Simulation summary

We ran HSE06 on Sn3Ag (space group #123) and found that its min. optical phonon freq. at Γ (imag. as negative) is -27.63 1/cm.

When GaRb4Br5 (space group #79) (in the K4GaBr5 lattice) is calculated with HSE06, the min. optical phonon freq. at Γ (imag. as negative) is 34.87 1/cm.

When AgAsF4 (space group #123) is calculated with r2SCAN, the min. optical phonon freq. at Γ (imag. as negative) is -295.0 1/cm, the average high-frequency dielectric constant is 3.684 and the long-wavelength index of refraction (isotropic average) is 1.919.

When CdCuAg4 (space group C2/m) is calculated with HSE06, the min. optical phonon freq. at Γ (imag. as negative) is 61.44 1/cm.

We ran HSE06+D3 on Sr2SI2 (space group R-3m) and found that its min. optical phonon freq. at Γ (imag. as negative) is 44.55 1/cm.

When In4Ga2As3Sb3 (space group P3m1) (-0.5% uniaxial strain along [1-100]) is calculated with PET-OMat-S (machine-learned potential), the min. optical phonon freq. at Γ (imag. as negative) is 23.61 1/cm.

We ran HSE06+D3(BJ) on PtS2Cl6 (space group #2) (at 4 GPa) and found that its min. optical phonon freq. at Γ (imag. as negative) is 73.44 1/cm.

When AlAuCsF6 (space group #5) is calculated with HSE06, the min. optical phonon freq. at Γ (imag. as negative) is -54.34 1/cm.

We ran PET-OMat-S (machine-learned potential) on In5As4Sb (space group #82) and found that its min. optical phonon freq. at Γ (imag. as negative) is 53.56 1/cm.

When AlPd2ScSr (space group #119) is calculated with PBEsol, the min. optical phonon freq. at Γ (imag. as negative) is 104.8 1/cm, the phonon contribution to the basal-plane electrical resistivity at 300 K is 25.88 μΩ cm, the phonon-limited electrical resistivity ρc at 300 K is 31.20 μΩ cm, the λe-ph is 0.324 and the electronic mean free path ℓ at 300 K is 6.391 nm.

We ran r2SCAN+D3(BJ) on PtTe (space group R-3m) (+0.8% biaxial strain in the (0001) plane) and found that its min. optical phonon freq. at Γ (imag. as negative) is 86.76 1/cm.

We ran HSE06 on NiFeLaSi2 (space group #119) and found that its min. optical phonon freq. at Γ (imag. as negative) is 158.5 1/cm.

When Sn3VS7Te (space group P3m1) is calculated with rVV10, the min. optical phonon freq. at Γ (imag. as negative) is 18.26 1/cm.

We ran PBEsol on delta′-dititanium nitride ((100) plane strained biaxially by -2%) and found that its min. optical phonon freq. at Γ (imag. as negative) is 225.4 1/cm.

When TaAg3Se4 (space group #215) is calculated with PBEsol, the min. optical phonon freq. at Γ (imag. as negative) is 41.72 1/cm, the average high-frequency dielectric constant is 5.759, the orientation-averaged phonon thermal conductivity at 300 K is 2.966 W/m-K, the average κL at 300 K (isotopically pure) is 2.986 W/m-K, the long-wavelength index of refraction (isotropic average) is 2.400 and the extraordinary minus ordinary refractive index is 0.000.

We ran PET-MAD-S 1.6 (machine-learned potential) on AlBNSb (space group #25) and found that its min. optical phonon freq. at Γ (imag. as negative) is 120.0 1/cm.

When AgZr4Hf (space group #123) is calculated with HSE06, the min. optical phonon freq. at Γ (imag. as negative) is 66.34 1/cm.

We ran PBEsol on Mg2Si2PSb3 (space group C2) and found that its min. optical phonon freq. at Γ (imag. as negative) is 48.89 1/cm.

When cubic niobium-tin (+2% strain along the [111] axis, no transverse cell relaxation) is calculated with r2SCAN, the min. optical phonon freq. at Γ (imag. as negative) is 72.80 1/cm.

When B20 manganese monosilicide (space group #198) ((001) plane strained biaxially by +2.25%) is calculated with HSE06 (remark: doubtful), the min. optical phonon freq. at Γ (imag. as negative) is 125.7 1/cm.

When HfBaSb2 (space group #166) (in the BaHfAs2 lattice) is calculated with r2SCAN, the min. optical phonon freq. at Γ (imag. as negative) is 112.3 1/cm.

When CrB-type yttrium monosilicide is calculated with LDA, the min. optical phonon freq. at Γ (imag. as negative) is 152.3 1/cm.

When AlCuPt2 (space group #225) is calculated with HSE06, the min. optical phonon freq. at Γ (imag. as negative) is 112.2 1/cm.

When Na2GeN2 (space group #139) ((100)-plane biaxial strain: +1.5%, cell clamped out of plane) is calculated with r2SCAN, the min. optical phonon freq. at Γ (imag. as negative) is 105.5 1/cm.